Calculated properties

compound & symmetry & method & elastic constant C33 [GPa] & elastic constant C44 [GPa] & highest zone-centre vibration of the computed cell [cm⁻¹] & energy of mixing from Na2YInI6 and Ag2YInI6 in the R3 structure [meV/atom] & Poisson's ratio (Hill average) & longitudinal speed of sound in a polycrystal [km/s] \\
\hline
NaAgYInI6 & R3 & GGA-PBEsol & 23.27 & 6.08 & 159.6 & 3.065 & 0.375 & 2.249 \\